First-principles data

- GeIr(0 1 0) slab [Pnma, no. 62]: r2SCAN workfunction 4.8 eV
- LiPb4Pd [I4/mcm, no. 140]: r²SCAN+rVV10 bulk elastic modulus 51 GPa
- Li6Mn15O32 [C2/m, no. 12]: r²SCAN+U G 67 GPa, tensile modulus 169 GPa
- Al3Y2Zn5 [Ibam, no. 72]: r2SCAN (remark: 42% if the elements aren't told apart) percentage of total facet area from the dominant form in the equilibrium morphology 30 %
- WMoNiP3 [C2/m], (100) surface: the study of a molecule's splitting in DFT (r²SCAN, on a path from the gas that only a learned potential relaxed) (remark: on the Ni4P side of (100)) dissociative adsorption barrier of gas-phase H2S (r2SCAN) 0.00 eV
- In7RhSe20(1 0 0) slab [P1, no. 1]: r²SCAN+rVV10 E_surf 0.2 J/m2
- Zr15TiO32 [P1]: r2SCAN formation energy -3.7 eV/atom
- N3Nb2(0 1 3) slab [Pnma, no. 62], slab: large: RPBE DFT (RPBE) adsorption energy for O* 0.141 eV
- Gd2Os [P21/m, no. 11]: r²SCAN+rVV10 average volume per atom 24 Å³ per atom
- B3C2Hf4 [Cmcm, no. 63]: r²SCAN+rVV10 crystallographic density D_x 12.13 g/cm³, cohesive energy E_c 7.81 eV/atom, DOS at the Fermi level 0.198 per eV per atom
- ClSeZr [Pmmn, no. 59]: r²SCAN+rVV10 formation energy -1.8 eV/atom
- GaNd3O6 [Cmc21, no. 36]: HSE06 (remark: without spin-orbit coupling) minimum vertical separation between the two lowest conduction bands near the CBM (HSE06, up to 5 eV) 0.80 eV